Calculated properties

formula  case  functional  remark  standard deviation σ of the entire In, Ga and H hyperfine pattern in ESR [mT]  standard deviation σ of the entire In, Ga and H hyperfine pattern in ESR after removing the nucleus with the largest contribution [mT]  fractional spin participation ratio in a supercell of approximately 170 atoms
amorphous InGaZnO4 cooled from the melt at 270 K/ps  interstitial H (charge 0; as H on metal; nearest metals Zn at 1.7 Å, Ga at 2.4 Å, Zn at 2.5 Å, Ga at 2.8 Å and In at 3.0 Å)  HSE06 on r2SCAN geometries  not checked against measurements; a learned potential made the glass; the structure isn't a minimum in HSE06; this form is never the stable one in HSE06  18.9  7.0  0.029